Computed values

ωB97M-V/SMD//B3LYP-D4 with no outer waters run on [Pt(C₃H₄N₂)(OH)(H₂O)₂]+ in water, square planar, singlet, ligand bound by 1 ring N, protonated at ring N; ligand, in any protonation state: imidazole finished: highest occupied MO energy = -9.230 eV, ε_LUMO (orbital may be diffuse) = 0.548 eV, continuum solvation free energy ΔG_solv = -294.4 kJ mol⁻¹, molecular dipole moment referenced to the center of mass = 6.92 D
ωB97M-V/SMD//B3LYP-D4 with no outer waters run on [Sc(SO₄)(H₂O)₅]+ in water, pentagonal bipyramidal, singlet, ligand bound by 2 sulfuryl O; ligand, in any protonation state: sulfate finished: highest occupied MO energy = -10.399 eV, ε_LUMO (orbital may be diffuse) = 0.363 eV, continuum solvation free energy ΔG_solv = -580.6 kJ mol⁻¹, molecular dipole moment referenced to the center of mass = 30.63 D
ωB97M-V/SMD//B3LYP-D4 with no outer waters run on aqueous [In(C3H11N2)(OH)(H2O)4]³⁺, octahedral, singlet, ligand bound by 1 amine N, protonated at amine N; ligand, in any protonation state: 1,3-diaminopropane finished: highest occupied MO energy = -11.175 eV, ε_LUMO (orbital may be diffuse) = -0.010 eV, continuum solvation free energy ΔG_solv = -1743.4 kJ mol⁻¹, molecular dipole moment referenced to the center of mass = 6.47 D
ωB97M-V/SMD//B3LYP-D4 with no outer waters run on water-solvated cation C₆H₆N₃⁺, singlet, protonated at ring N ×2; ligand, in any protonation state: benzotriazole finished: highest occupied MO energy = -9.741 eV, ε_LUMO (orbital may be diffuse) = -0.346 eV, continuum solvation free energy ΔG_solv = -253.1 kJ mol⁻¹, molecular dipole moment referenced to the center of mass = 2.50 D
ωB97M-V/SMD//B3LYP-D4 with no outer waters run on [In(HO₂)₂(H₂O)₅]+ in water, capped octahedral, singlet, ligand bound by 2 O, protonated at O ×2; ligand, in any protonation state: peroxide finished: highest occupied MO energy = -9.646 eV, ε_LUMO (orbital may be diffuse) = 0.167 eV, continuum solvation free energy ΔG_solv = -384.3 kJ mol⁻¹, molecular dipole moment referenced to the center of mass = 9.82 D
ωB97M-V/SMD//B3LYP-D4 with no outer waters run on [TaOF₃(OH)₂]2− in water, octahedrally coordinated, singlet spin state finished: highest occupied MO energy = -10.294 eV, ε_LUMO (orbital may be diffuse) = 1.017 eV, continuum solvation free energy ΔG_solv = -883.7 kJ mol⁻¹, molecular dipole moment referenced to the center of mass = 4.60 D
ωB97M-V/SMD//B3LYP-D4 with no outer waters run on [Ga(C₄H₄O₄)(H₂O)₅]+ in water, octahedral, singlet, ligand bound by 1 carboxyl O; ligand, in any protonation state: succinate finished: highest occupied MO energy = -10.090 eV, ε_LUMO (orbital may be diffuse) = 0.367 eV, continuum solvation free energy ΔG_solv = -488.3 kJ mol⁻¹, molecular dipole moment referenced to the center of mass = 22.16 D
ωB97M-V/SMD//B3LYP-D4 with no outer waters run on [Fe(C₂H₃N₃)(H₂O)₅]²⁺(aq), octahedral, quintet, ligand bound by 1 ring N, protonated at ring N; ligand, in any protonation state: 1,2,4-triazole finished: highest occupied MO energy = -8.906 eV, ε_LUMO (orbital may be diffuse) = 0.379 eV, continuum solvation free energy ΔG_solv = -863.2 kJ mol⁻¹, molecular dipole moment referenced to the center of mass = 10.63 D